Q: What does MACE-MPA-0 (machine-learned potential) give for CoNi2Si3Ge3 in Imm2, no. 44?
A: The volume is 14.5 Å^3/atom.

Q: What does GGA-PBEsol give for Al3BN4 in P-42m, no. 111 (+2.4% biaxial strain in the (001) plane)?
A: The a-axis lattice constant is 4.296 angstrom and the c lattice constant is 4.091 angstrom.

Q: What does PET-OMat-S (machine-learned potential) give for Y2PN in P4/mmm, no. 123?
A: The Debye temperature from elastic constants is 476.4 K.

Q: What does GGA-PBEsol give for Zn4SeS3 in P-43m, no. 215?
A: The volumetric mass density is 4.545 g/cm³, the avg. NN distance rNN is 2.339 angstrom, the a-axis lattice constant is 5.424 angstrom, the mean bond length at the S site for 4-fold coordination is 2.329 angstrom and the mean bond length at the Se site for 4-fold coordination is 2.410 angstrom.